Relaxed structures from a DFT study of Ar on Ag's site at the 1/2⟨110⟩ edge dislocation in Ag (Fm-3m)

They can include metastable forms and reference structures, such as a clean host or a free molecule. Learned potentials proposed many of the starting structures, and made any amorphous part.

The defect in the dipole's cell (Ag743Ar), relaxed in PBEsol with the first 502 atoms held:
744
Lattice="44.7243 0 0 0.0742 28.0606 2.4825 0 0 9.93" pbc="T T T"
Ag 17.828 1.309 0.727
Ag 14.84 1.382 0.706
Ag 21.371 8.113 0.733
Ag 26.768 0.944 0.816
Ag 29.738 0.881 0.825
Ag 32.713 0.858 0.827
Ag 35.686 0.871 0.828
Ag 38.652 0.923 0.821
Ag 41.619 1.02 0.801
Ag 23.794 1.052 0.793
Ag 20.813 1.187 0.76
Ag 2.205 8.219 0.763
Ag 18.615 8.267 0.823
Ag 4.942 8.344 0.886
Ag 15.89 8.344 0.969
Ag 7.666 8.354 1.034
Ag 10.408 8.318 1.119
Ag 13.159 8.323 1.093
Ag 7.291 3.689 1.427
Ag 10.323 3.689 1.405
Ag 13.361 3.683 1.412
Ag 16.388 3.652 1.448
Ag 22.384 3.413 1.539
Ag 1.283 3.509 1.516
Ag 19.396 3.549 1.497
Ag 4.277 3.631 1.471
Ag 28.517 10.221 1.529
Ag 31.339 10.193 1.513
Ag 34.165 10.188 1.512
Ag 36.99 10.206 1.524
Ag 39.812 10.262 1.542
Ag 28.304 3.215 1.581
Ag 31.247 3.175 1.585
Ag 34.188 3.17 1.587
Ag 37.128 3.201 1.586
Ag 25.353 3.294 1.567
Ag 40.073 3.27 1.574
Ag 43.03 3.377 1.551
Ag 25.702 10.288 1.553
Ag 22.903 10.407 1.585
Ag 42.62 10.367 1.566
Ag 20.121 10.562 1.635
Ag 39.712 17.345 1.584
Ag 25.831 17.373 1.585
Ag 17.342 10.686 1.708
Ag 23.053 17.515 1.652
Ag 20.268 17.665 1.696
Ag 17.464 17.769 1.726
Ag 14.562 10.723 1.789
Ag 8.808 5.973 2.09
Ag 11.844 5.965 2.076
Ag 14.892 5.957 2.115
Ag 32.773 19.72 2.148
Ag 17.975 5.896 2.209
Ag 5.738 5.956 2.161
Ag 30.025 19.703 2.204
Ag 35.52 19.691 2.205
Ag 41.464 5.625 2.344
Ag 23.972 5.651 2.331
Ag 44.409 5.737 2.311
Ag 21.005 5.773 2.288
Ag 2.676 5.865 2.253
Ag 32.761 12.556 2.338
Ag 27.299 19.698 2.344
Ag 38.246 19.675 2.345
Ag 29.819 5.511 2.363
Ag 32.726 5.492 2.366
Ag 35.631 5.503 2.367
Ag 38.542 5.545 2.361
Ag 26.904 5.562 2.354
Ag 27.154 12.611 2.386
Ag 29.958 12.569 2.353
Ag 35.565 12.558 2.35
Ag 38.371 12.588 2.378
Ag 24.356 12.707 2.422
Ag 41.173 12.672 2.41
Ag 21.567 12.853 2.458
Ag 18.78 12.996 2.5
Ag 24.57 19.807 2.48
Ag 40.269 26.726 2.541
Ag 25.29 26.754 2.535
Ag 22.306 26.885 2.501
Ag 19.326 27.015 2.471
Ag 16.354 27.112 2.452
Ag 15.985 13.076 2.55
Ag 21.801 19.961 2.551
Ag 18.983 20.08 2.573
Ag 31.277 26.631 2.572
Ag 34.289 26.625 2.573
Ag 37.287 26.649 2.564
Ag 28.276 26.666 2.561
Ag 19.32 1.252 3.226
Ag 13.339 1.399 3.183
Ag 16.335 1.353 3.197
Ag 31.307 7.837 3.17
Ag 34.17 7.833 3.171
Ag 25.595 7.933 3.179
Ag 28.447 7.867 3.174
Ag 37.033 7.854 3.174
Ag 39.893 7.911 3.177
Ag 22.768 8.042 3.195
Ag 42.737 8.008 3.181
Ag 0.821 8.142 3.21
Ag 28.582 14.949 3.192
Ag 31.373 14.935 3.154
Ag 34.161 14.929 3.153
Ag 36.953 14.933 3.188
Ag 25.787 15.014 3.243
Ag 39.749 14.986 3.238
Ag 28.253 0.907 3.305
Ag 31.225 0.865 3.309
Ag 34.2 0.86 3.31
Ag 37.169 0.891 3.308
Ag 25.282 0.993 3.289
Ag 40.134 0.966 3.295
Ag 22.304 1.118 3.26
Ag 43.105 1.082 3.269
Ag 19.987 8.192 3.252
Ag 3.578 8.291 3.299
Ag 22.998 15.146 3.287
Ag 20.211 15.298 3.324
Ag 17.251 8.322 3.375
Ag 6.304 8.363 3.445
Ag 17.415 15.407 3.36
Ag 20.63 22.358 3.43
Ag 17.692 22.455 3.404
Ag 14.527 8.338 3.522
Ag 23.609 22.231 3.481
Ag 9.034 8.334 3.572
Ag 11.785 8.315 3.603
Ag 26.657 22.117 3.568
Ag 38.895 22.092 3.571
Ag 29.737 22.073 3.653
Ag 32.779 22.068 3.678
Ag 35.819 22.06 3.653
Ag 5.781 3.67 3.93
Ag 8.806 3.692 3.894
Ag 11.843 3.686 3.887
Ag 14.876 3.675 3.91
Ag 32.771 17.316 3.92
Ag 35.542 17.3 3.949
Ag 23.871 3.349 4.037
Ag 41.549 3.32 4.047
Ag 44.516 3.442 4.017
Ag 20.892 3.481 4.002
Ag 2.778 3.575 3.977
Ag 17.894 3.609 3.955
Ag 27.108 10.249 4.022
Ag 29.928 10.204 4.002
Ag 32.752 10.188 3.993
Ag 35.578 10.193 3.999
Ag 38.402 10.228 4.015
Ag 24.3 10.341 4.05
Ag 41.218 10.309 4.035
Ag 27.222 17.332 4.026
Ag 30.001 17.311 3.951
Ag 38.321 17.31 4.025
Ag 26.83 3.249 4.058
Ag 29.776 3.19 4.066
Ag 32.718 3.168 4.068
Ag 35.658 3.181 4.069
Ag 38.599 3.23 4.064
Ag 44.016 10.436 4.065
Ag 21.511 10.482 4.09
Ag 24.442 17.438 4.104
Ag 18.733 10.634 4.151
Ag 15.952 10.715 4.233
Ag 21.663 17.594 4.159
Ag 18.868 17.723 4.195
Ag 22.225 24.591 4.223
Ag 19.252 24.716 4.192
Ag 13.175 10.72 4.3
Ag 31.262 24.349 4.346
Ag 34.299 24.343 4.347
Ag 28.23 24.369 4.316
Ag 37.328 24.352 4.319
Ag 25.218 24.456 4.268
Ag 16.433 5.937 4.64
Ag 7.278 5.972 4.6
Ag 10.327 5.968 4.559
Ag 13.363 5.963 4.571
Ag 31.397 19.716 4.645
Ag 34.149 19.71 4.645
Ag 19.499 5.839 4.736
Ag 4.199 5.92 4.693
Ag 28.363 5.532 4.842
Ag 31.273 5.498 4.847
Ag 34.178 5.494 4.849
Ag 37.086 5.52 4.848
Ag 25.441 5.602 4.827
Ag 40.001 5.581 4.837
Ag 22.495 5.708 4.795
Ag 42.932 5.678 4.812
Ag 1.173 5.801 4.769
Ag 31.359 12.56 4.825
Ag 34.163 12.555 4.823
Ag 36.968 12.568 4.845
Ag 28.661 19.69 4.751
Ag 36.885 19.673 4.752
Ag 28.556 12.584 4.85
Ag 39.773 12.623 4.877
Ag 25.754 12.651 4.886
Ag 22.96 12.776 4.922
Ag 25.937 19.738 4.901
Ag 17.839 27.069 4.942
Ag 20.174 12.93 4.96
Ag 17.383 13.045 5.007
Ag 23.192 19.886 5.006
Ag 20.397 20.026 5.048
Ag 26.782 26.703 5.033
Ag 38.779 26.68 5.037
Ag 23.798 26.817 5.001
Ag 20.815 26.952 4.968
Ag 29.774 26.643 5.051
Ag 32.783 26.625 5.056
Ag 35.791 26.632 5.053
Ag 32.767 14.932 5.63
Ag 35.556 14.927 5.65
Ag 20.813 1.187 5.725
Ag 17.828 1.309 5.692
Ag 14.84 1.382 5.671
Ag 29.877 7.848 5.654
Ag 32.739 7.832 5.652
Ag 35.602 7.84 5.655
Ag 27.019 7.895 5.659
Ag 38.464 7.878 5.658
Ag 24.177 7.982 5.667
Ag 41.318 7.954 5.66
Ag 21.371 8.113 5.698
Ag 44.147 8.07 5.673
Ag 2.206 8.219 5.728
Ag 29.979 14.938 5.652
Ag 38.352 14.95 5.695
Ag 27.184 14.973 5.7
Ag 24.391 15.073 5.749
Ag 26.768 0.944 5.781
Ag 29.738 0.881 5.79
Ag 32.713 0.858 5.792
Ag 35.686 0.87 5.793
Ag 38.651 0.923 5.786
Ag 41.619 1.02 5.766
Ag 23.794 1.052 5.758
Ag 18.615 8.267 5.788
Ag 21.605 15.224 5.789
Ag 18.814 15.36 5.824
Ag 4.942 8.344 5.851
Ag 15.89 8.344 5.934
Ag 22.113 22.297 5.934
Ag 19.157 22.411 5.897
Ag 7.666 8.354 5.999
Ag 25.123 22.168 6.002
Ag 10.408 8.318 6.084
Ag 13.159 8.323 6.058
Ag 28.201 22.086 6.099
Ag 37.353 22.067 6.1
Ag 31.261 22.07 6.155
Ag 34.295 22.064 6.155
Ag 4.277 3.631 6.436
Ag 7.291 3.689 6.392
Ag 10.324 3.689 6.37
Ag 13.361 3.683 6.378
Ag 16.388 3.652 6.413
Ag 31.386 17.315 6.411
Ag 34.156 17.31 6.41
Ag 28.304 3.215 6.546
Ag 25.353 3.294 6.532
Ag 40.073 3.27 6.54
Ag 22.384 3.413 6.504
Ag 43.03 3.377 6.516
Ag 1.283 3.509 6.481
Ag 19.396 3.549 6.462
Ag 28.517 10.221 6.494
Ag 31.34 10.193 6.478
Ag 34.165 10.188 6.477
Ag 36.99 10.206 6.489
Ag 25.702 10.289 6.518
Ag 39.812 10.262 6.507
Ag 42.62 10.367 6.531
Ag 28.612 17.314 6.467
Ag 36.931 17.296 6.466
Ag 39.712 17.345 6.549
Ag 25.831 17.373 6.55
Ag 31.247 3.175 6.55
Ag 34.188 3.17 6.552
Ag 37.128 3.201 6.55
Ag 22.903 10.407 6.55
Ag 20.121 10.562 6.6
Ag 23.053 17.515 6.617
Ag 17.343 10.687 6.673
Ag 20.268 17.665 6.661
Ag 17.464 17.769 6.691
Ag 23.719 24.522 6.727
Ag 20.736 24.657 6.689
Ag 17.773 24.765 6.664
Ag 14.563 10.723 6.754
Ag 32.781 24.347 6.833
Ag 35.816 24.342 6.819
Ag 26.722 24.403 6.775
Ag 29.744 24.354 6.817
Ag 38.835 24.379 6.779
Ag 11.843 5.965 7.041
Ag 5.738 5.956 7.126
Ag 8.807 5.973 7.055
Ag 14.893 5.957 7.08
Ag 32.773 19.72 7.113
Ag 2.676 5.865 7.218
Ag 17.974 5.896 7.174
Ag 30.026 19.703 7.169
Ag 35.52 19.691 7.17
Ag 29.819 5.511 7.328
Ag 32.726 5.492 7.331
Ag 35.631 5.503 7.332
Ag 38.542 5.546 7.326
Ag 26.904 5.562 7.319
Ag 41.464 5.625 7.309
Ag 23.972 5.651 7.296
Ag 44.409 5.737 7.276
Ag 21.005 5.773 7.252
Ag 29.958 12.569 7.318
Ag 32.761 12.556 7.303
Ag 35.565 12.558 7.314
Ag 38.371 12.589 7.343
Ag 27.299 19.698 7.309
Ag 38.246 19.675 7.31
Ag 27.154 12.611 7.351
Ag 24.356 12.707 7.386
Ag 41.173 12.673 7.375
Ag 21.567 12.853 7.423
Ag 24.57 19.807 7.445
Ag 19.326 27.015 7.436
Ag 16.354 27.112 7.416
Ag 18.78 12.996 7.465
Ag 15.985 13.076 7.515
Ag 21.801 19.961 7.516
Ag 18.983 20.08 7.538
Ag 31.277 26.631 7.537
Ag 34.289 26.625 7.538
Ag 37.287 26.649 7.529
Ag 28.276 26.666 7.526
Ag 40.269 26.726 7.506
Ag 25.29 26.754 7.5
Ag 22.306 26.885 7.466
Ag 13.339 1.398 8.148
Ag 31.307 7.837 8.135
Ag 34.17 7.833 8.136
Ag 25.595 7.933 8.144
Ag 28.447 7.867 8.139
Ag 37.033 7.854 8.139
Ag 39.893 7.911 8.141
Ag 42.737 8.008 8.146
Ag 31.374 14.934 8.119
Ag 34.161 14.929 8.118
Ag 22.304 1.118 8.225
Ag 43.105 1.082 8.234
Ag 19.32 1.252 8.191
Ag 16.335 1.353 8.162
Ag 22.768 8.043 8.16
Ag 0.821 8.142 8.175
Ag 19.987 8.192 8.217
Ag 28.582 14.949 8.157
Ag 36.954 14.932 8.153
Ag 25.787 15.014 8.208
Ag 39.749 14.986 8.203
Ag 28.253 0.907 8.27
Ag 31.225 0.865 8.274
Ag 34.2 0.86 8.275
Ag 37.169 0.891 8.273
Ag 25.282 0.993 8.254
Ag 40.134 0.966 8.26
Ag 3.578 8.291 8.264
Ag 17.251 8.322 8.34
Ag 22.998 15.146 8.252
Ag 20.211 15.298 8.289
Ag 17.414 15.407 8.325
Ag 6.304 8.363 8.41
Ag 23.609 22.231 8.445
Ag 20.63 22.358 8.395
Ag 17.692 22.455 8.369
Ag 9.034 8.333 8.537
Ag 14.527 8.338 8.487
Ag 26.657 22.117 8.533
Ag 38.895 22.092 8.536
Ag 11.785 8.315 8.568
Ag 29.736 22.073 8.618
Ag 32.778 22.068 8.644
Ag 35.819 22.06 8.618
Ag 2.778 3.575 8.942
Ag 17.894 3.609 8.92
Ag 5.782 3.67 8.895
Ag 8.805 3.692 8.86
Ag 11.843 3.686 8.852
Ag 14.877 3.675 8.874
Ag 30 17.311 8.915
Ag 32.771 17.316 8.884
Ag 35.542 17.3 8.913
Ag 26.83 3.249 9.023
Ag 29.776 3.19 9.031
Ag 32.718 3.168 9.033
Ag 35.658 3.181 9.034
Ag 38.599 3.23 9.029
Ag 23.871 3.349 9.002
Ag 41.55 3.319 9.012
Ag 44.516 3.442 8.982
Ag 20.893 3.481 8.967
Ag 27.108 10.249 8.987
Ag 29.928 10.204 8.967
Ag 32.752 10.188 8.958
Ag 35.578 10.193 8.964
Ag 38.402 10.228 8.98
Ag 24.3 10.341 9.015
Ag 41.218 10.309 9
Ag 44.016 10.436 9.03
Ag 27.222 17.332 8.99
Ag 38.321 17.309 8.989
Ag 21.51 10.483 9.055
Ag 18.732 10.634 9.116
Ag 24.442 17.438 9.068
Ag 21.663 17.594 9.123
Ag 15.952 10.715 9.198
Ag 18.868 17.723 9.159
Ag 25.218 24.456 9.233
Ag 22.225 24.591 9.188
Ag 19.252 24.716 9.157
Ag 13.175 10.721 9.265
Ag 31.262 24.349 9.311
Ag 34.3 24.343 9.312
Ag 28.231 24.369 9.281
Ag 37.328 24.352 9.284
Ag 10.328 5.968 9.524
Ag 13.363 5.963 9.535
Ag 16.434 5.937 9.606
Ag 7.278 5.973 9.566
Ag 31.397 19.716 9.609
Ag 34.149 19.71 9.609
Ag 1.173 5.801 9.734
Ag 19.5 5.839 9.701
Ag 4.199 5.92 9.658
Ag 28.661 19.69 9.715
Ag 36.885 19.673 9.716
Ag 28.363 5.532 9.807
Ag 31.273 5.498 9.812
Ag 34.178 5.494 9.814
Ag 37.086 5.52 9.813
Ag 25.441 5.602 9.792
Ag 40.001 5.581 9.802
Ag 22.495 5.708 9.76
Ag 42.932 5.678 9.777
Ag 28.556 12.584 9.816
Ag 31.36 12.56 9.79
Ag 34.163 12.555 9.788
Ag 36.968 12.568 9.81
Ag 39.773 12.623 9.842
Ag 25.754 12.651 9.851
Ag 22.961 12.776 9.887
Ag 20.174 12.93 9.925
Ag 25.937 19.739 9.865
Ag 20.815 26.952 9.932
Ag 17.839 27.069 9.906
Ag 17.383 13.045 9.972
Ag 23.192 19.886 9.97
Ag 20.397 20.026 10.012
Ag 29.774 26.643 10.015
Ag 32.783 26.625 10.02
Ag 35.791 26.632 10.017
Ag 26.782 26.703 9.997
Ag 38.779 26.68 10.001
Ag 23.798 26.817 9.965
Ag 29.877 7.848 10.619
Ag 32.739 7.832 10.617
Ag 35.602 7.84 10.62
Ag 27.019 7.895 10.624
Ag 38.464 7.878 10.623
Ag 24.177 7.982 10.632
Ag 41.318 7.954 10.625
Ag 44.147 8.07 10.638
Ag 29.979 14.938 10.616
Ag 32.767 14.932 10.595
Ag 35.557 14.928 10.613
Ag 38.352 14.95 10.66
Ag 27.184 14.973 10.664
Ag 24.391 15.073 10.713
Ag 21.605 15.224 10.753
Ag 18.814 15.36 10.788
Ag 22.113 22.297 10.898
Ag 19.158 22.411 10.861
Ag 25.123 22.168 10.966
Ag 28.2 22.085 11.064
Ag 31.261 22.07 11.119
Ag 34.295 22.064 11.119
Ag 37.354 22.067 11.065
Ag 28.612 17.314 11.432
Ag 31.387 17.315 11.375
Ag 34.156 17.31 11.374
Ag 36.93 17.296 11.43
Ag 17.773 24.765 11.628
Ag 26.722 24.403 11.739
Ag 38.835 24.379 11.743
Ag 23.719 24.522 11.691
Ag 20.736 24.657 11.653
Ag 32.781 24.346 11.797
Ag 35.816 24.342 11.783
Ag 29.744 24.354 11.781
Ag 2.85 1.281 0.737
Ag 5.83 1.376 0.708
Ag 8.822 1.411 0.697
Ag 11.838 1.411 0.699
Ag 44.589 1.153 0.773
Ag 0.682 10.512 1.604
Ag 3.461 10.656 1.668
Ag 42.485 17.477 1.652
Ag 0.545 17.626 1.698
Ag 3.356 17.751 1.721
Ag 14.652 17.822 1.747
Ag 6.243 10.727 1.752
Ag 9.021 10.726 1.819
Ag 11.791 10.717 1.832
Ag 6.173 17.734 1.795
Ag 8.995 17.845 1.754
Ag 11.829 17.839 1.76
Ag 43.964 12.808 2.443
Ag 4.47 27.097 2.448
Ag 7.436 27.162 2.439
Ag 10.42 27.192 2.446
Ag 13.387 27.165 2.444
Ag 2.024 12.956 2.483
Ag 4.816 13.057 2.532
Ag 40.97 19.773 2.483
Ag 43.244 26.851 2.51
Ag 1.487 26.996 2.482
Ag 7.615 13.094 2.582
Ag 10.406 13.101 2.607
Ag 13.194 13.098 2.595
Ag 43.731 19.925 2.559
Ag 1.814 20.052 2.574
Ag 10.439 20.203 2.582
Ag 13.29 20.193 2.586
Ag 16.14 20.155 2.58
Ag 4.64 20.139 2.656
Ag 7.598 20.181 2.659
Ag 1.359 1.217 3.237
Ag 4.339 1.332 3.205
Ag 7.324 1.397 3.184
Ag 10.329 1.412 3.179
Ag 42.538 15.105 3.281
Ag 0.599 15.257 3.318
Ag 3.391 15.379 3.354
Ag 6.199 15.417 3.41
Ag 9.008 15.472 3.413
Ag 11.811 15.474 3.414
Ag 14.614 15.459 3.393
Ag 0.181 22.327 3.436
Ag 3.114 22.438 3.409
Ag 6.055 22.498 3.371
Ag 8.98 22.545 3.391
Ag 11.881 22.544 3.389
Ag 14.781 22.516 3.393
Ag 41.934 22.196 3.486
Ag 2.072 10.588 4.115
Ag 41.099 17.402 4.104
Ag 4.851 10.704 4.19
Ag 43.875 17.554 4.158
Ag 1.942 17.689 4.193
Ag 4.757 17.776 4.229
Ag 7.589 17.822 4.248
Ag 10.418 17.84 4.242
Ag 13.241 17.835 4.236
Ag 16.059 17.8 4.22
Ag 43.319 24.557 4.231
Ag 1.563 24.688 4.2
Ag 4.526 24.788 4.164
Ag 7.476 24.848 4.156
Ag 16.301 24.806 4.175
Ag 10.423 24.872 4.169
Ag 13.359 24.856 4.17
Ag 7.633 10.733 4.272
Ag 10.406 10.719 4.315
Ag 40.335 24.428 4.274
Ag 42.569 12.735 4.909
Ag 0.631 12.884 4.944
Ag 39.605 19.709 4.902
Ag 2.986 27.043 4.942
Ag 5.954 27.138 4.916
Ag 14.871 27.143 4.929
Ag 8.923 27.174 4.92
Ag 11.9 27.177 4.928
Ag 3.418 13.015 4.989
Ag 6.215 13.078 5.046
Ag 42.345 19.849 5.011
Ag 41.756 26.785 5.008
Ag 44.733 26.917 4.977
Ag 9.011 13.1 5.081
Ag 11.8 13.1 5.087
Ag 14.589 13.091 5.057
Ag 0.406 19.992 5.052
Ag 3.215 20.099 5.064
Ag 17.564 20.122 5.059
Ag 6.117 20.168 5.064
Ag 9.03 20.197 5.066
Ag 11.863 20.201 5.067
Ag 14.715 20.178 5.064
Ag 44.594 1.149 5.735
Ag 2.848 1.28 5.703
Ag 5.83 1.373 5.675
Ag 8.824 1.41 5.662
Ag 11.835 1.407 5.662
Ag 41.145 15.038 5.743
Ag 43.929 15.181 5.782
Ag 1.992 15.325 5.816
Ag 4.793 15.42 5.856
Ag 16.015 15.438 5.859
Ag 7.603 15.463 5.887
Ag 10.412 15.474 5.897
Ag 13.214 15.469 5.888
Ag 43.427 22.263 5.939
Ag 1.654 22.384 5.902
Ag 4.588 22.479 5.861
Ag 7.515 22.532 5.855
Ag 10.426 22.548 5.871
Ag 13.328 22.534 5.873
Ag 16.235 22.49 5.879
Ag 40.423 22.136 6.004
Ag 0.682 10.51 6.569
Ag 3.461 10.655 6.634
Ag 42.485 17.477 6.616
Ag 6 24.851 6.619
Ag 8.947 24.864 6.644
Ag 6.243 10.725 6.718
Ag 0.541 17.627 6.66
Ag 3.342 17.737 6.688
Ag 6.17 17.816 6.724
Ag 9.007 17.831 6.723
Ag 11.831 17.84 6.723
Ag 14.651 17.822 6.711
Ag 41.831 24.489 6.733
Ag 0.085 24.623 6.695
Ag 3.049 24.741 6.661
Ag 14.829 24.835 6.654
Ag 11.887 24.866 6.651
Ag 9.021 10.724 6.783
Ag 11.793 10.714 6.796
Ag 43.962 12.808 7.408
Ag 2.02 12.948 7.445
Ag 40.97 19.774 7.447
Ag 1.5 26.982 7.439
Ag 4.468 27.095 7.414
Ag 7.438 27.161 7.403
Ag 10.409 27.178 7.405
Ag 13.385 27.164 7.41
Ag 4.816 13.054 7.495
Ag 7.615 13.091 7.544
Ag 43.731 19.925 7.518
Ag 1.814 20.051 7.545
Ag 4.641 20.139 7.474
Ag 7.597 20.184 7.472
Ag 13.288 20.192 7.544
Ag 16.14 20.154 7.544
Ag 43.247 26.849 7.474
Ag 10.411 13.089 7.568
Ag 13.195 13.097 7.559
Ag 10.437 20.201 7.552
Ag 7.324 1.398 8.148
Ag 10.328 1.413 8.144
Ag 1.357 1.218 8.202
Ag 4.338 1.334 8.169
Ag 42.537 15.106 8.247
Ag 0.594 15.257 8.282
Ag 3.378 15.349 8.309
Ag 6.198 15.429 8.349
Ag 6.046 22.579 8.293
Ag 9.022 15.439 8.369
Ag 11.815 15.471 8.379
Ag 14.615 15.458 8.358
Ag 41.932 22.198 8.448
Ag 0.184 22.328 8.397
Ag 3.135 22.427 8.37
Ag 8.957 22.532 8.353
Ag 11.876 22.544 8.35
Ag 14.782 22.516 8.356
Ag 2.072 10.588 9.081
Ag 41.098 17.403 9.068
Ag 43.871 17.554 9.125
Ag 4.519 24.8 9.134
Ag 16.3 24.805 9.14
Ag 7.478 24.861 9.124
Ag 10.418 24.868 9.127
Ag 13.358 24.855 9.133
Ag 4.852 10.703 9.156
Ag 7.634 10.732 9.237
Ag 1.934 17.686 9.158
Ag 4.723 17.705 9.165
Ag 7.621 17.754 9.183
Ag 10.425 17.835 9.207
Ag 13.244 17.832 9.201
Ag 16.06 17.8 9.183
Ag 40.335 24.428 9.238
Ag 43.321 24.556 9.195
Ag 1.568 24.687 9.156
Ag 10.406 10.717 9.281
Ag 42.57 12.735 9.874
Ag 0.631 12.883 9.909
Ag 39.601 19.71 9.866
Ag 44.734 26.918 9.939
Ag 2.981 27.048 9.908
Ag 5.953 27.135 9.888
Ag 14.871 27.143 9.894
Ag 8.924 27.178 9.886
Ag 11.898 27.176 9.89
Ag 3.419 13.013 9.955
Ag 6.216 13.08 10.005
Ag 9.013 13.096 10.047
Ag 14.59 13.091 10.023
Ag 42.333 19.851 9.974
Ag 0.375 19.992 10.018
Ag 3.169 20.103 10.028
Ag 17.568 20.122 10.024
Ar 6.122 20.189 10.033
Ag 9.078 20.198 10.033
Ag 11.894 20.2 10.031
Ag 14.725 20.178 10.028
Ag 41.757 26.784 9.973
Ag 11.801 13.098 10.053
Ag 41.145 15.038 10.708
Ag 43.93 15.182 10.748
Ag 1.993 15.324 10.784
Ag 4.793 15.406 10.822
Ag 16.016 15.439 10.824
Ag 13.332 22.535 10.837
Ag 16.236 22.49 10.844
Ag 10.436 22.552 10.835
Ag 7.606 15.448 10.853
Ag 10.411 15.473 10.865
Ag 13.214 15.468 10.854
Ag 43.425 22.262 10.903
Ag 1.643 22.39 10.865
Ag 4.526 22.547 10.866
Ag 7.57 22.611 10.861
Ag 40.425 22.136 10.971
Ag 3.017 24.775 11.642
Ag 5.999 24.834 11.612
Ag 14.829 24.835 11.619
Ag 8.975 24.9 11.623
Ag 11.893 24.869 11.615
Ag 41.83 24.489 11.699
Ag 0.079 24.627 11.66
